formula  case  functional  remark  isotropic ³¹P hyperfine coupling constant [MHz]  axial hyperfine parameter b of phosphorus-31 (with A∥ = a + 2b) [MHz]
3C-GaP  interstitial H paired with Zn incorporated on the Ga sublattice, charge -1, spin 1/2, about Cs symmetry, nucleus: P with 1 H at 1.51 Å, 3 Ga at 2.34 to 2.58 Å and 1 Zn at 2.42 Å, 2.58 Å from the atom with the most spin  DD-PBE0 on HSE06 geometries  this charge is never the stable one; the isotropic part lacks core polarization  366  -18.5